[DFT (r2SCAN)] Ta6CrRu in #139, (100) facet, slab thickness = 4.5 Å: mean nearest-neighbor separation = 2.560 Å, z_max − z_min of the slab's atomic positions = 2.132 Å, min. internuclear distance = 2.483 Å
[PET-MAD-S 1.6 (machine-learned potential)] Pd4Au4Ag in I4/mmm (remark: without LO-TO splitting): top zone-centre optical mode = 167 1/cm
[DFT (r2SCAN)] CoNi2Te2 in Ibam, (010) surface, 15.5 Å film: workfunction = 4.36 eV
[hybrid DFT (HSE06)] Sc2Rh5B2Si in #127: DOS within ~0.4 eV of E_F = 0.177 states/eV per atom
[DFT (r2SCAN)] scandium vanadate in #15, vanadium-site Ir, 1 out of 4: a-axis length = 6.606 Å, lattice parameter b = 10.54 Å, lattice constant c = 4.801 Å, ⟨d_NN⟩ (dopant site, 4-fold coordination) = 1.914 Å, relative variation of the volume per atom = 0.583 %
[rev-vdW-DF2] Sn2Te3 in #62: formation energy per atom = -0.17 eV atom⁻¹
[DFT (r2SCAN)] SiGe in #91, Si-site Sb, 1 out of 32: a-axis length = 5.562 Å, lattice constant c = 5.568 Å, ⟨d_NN⟩ (dopant site, 4-fold coordination) = 2.599 Å, relative variation of the volume per atom = 0.814 %
[DFT-LDA] Ca2AlO4 in I4/mmm, neutral Ca interstitial, 35-atom cell, from the pure elements (remark: doubtful: it includes the strain energy of another functional's geometry): defect formation enthalpy ΔH_f = -4.41 eV
[hybrid DFT (HSE06)] Pb2SnSe2Te in #164, Te-site Bi, 1 out of 4 (remark: doubtful): energy of substitution = 1.75 eV
[DFT-LDA] TaPtS2Se2 in #156, neutral Se vacancy (next to 3 Pt), 24-atom host supercell, chemical potentials taken from the elemental phases (remark: doubtful: it includes the strain energy of another functional's geometry): defect formation enthalpy ΔH_f = 1.79 eV
[hybrid DFT (HSE06)] CdHgZn8S2Te8 in Cm (remark: doubtful: it includes the strain energy of another functional's geometry): enthalpy of mixing ΔH_mix from the R3m end members HgZn4STe4 and CdZn4STe4 = -0.042 meV per atom
[DFT (PBEsol)] HfNbIn in #107 (remark: doubtful: the cell is unstable against strain in DFT): C11 = 120.4 GPa, C12 = 187.9 GPa, C13 = 100.6 GPa, C33 = 173.1 GPa, C44 = 89.72 GPa
[DFT (PBEsol)] TaMo2Si6 in #21, neutral Ta vacancy, 36-atom host supercell, chemical potentials taken from the elemental phases: defect formation enthalpy ΔH_f = 3.24 eV
[PBEsol+SOC] SrAgVTe3 in #11: total magnetic moment per atom = 0.34 μB per atom
[hybrid DFT (HSE06)] K3NaNb4O12 in #229: mass density = 4.678 g/cc, mean nearest-neighbor separation = 2.148 Å, a-axis length = 7.935 Å, K–neighbour distance averaged over the 12 closest atoms = 2.810 Å, Na–neighbour distance averaged over the 12 closest atoms = 2.793 Å
[DFT (PBEsol)] Cu8In3Sn in #156, neutral Cu vacancy (site 3 of 4), 36-atom host supercell, chemical potentials taken from the elemental phases: defect formation enthalpy ΔH_f = 0.77 eV